ordered Ta0.25Nb0.75N (space group No. 187); r²SCAN; ρ: 9.87 g/cm³; formation energy with respect to competing phases: 9 meV/atom; cohesive energy Ec: 7.14 eV/atom; density of states at the Fermi energy: 0.05 per eV per atom
NaSrLaZn3O6 (space group No. 33); r²SCAN; ρ: 5.64 g/cm³; formation energy with respect to competing phases: 25 meV/atom; cohesive energy Ec: 4.61 eV/atom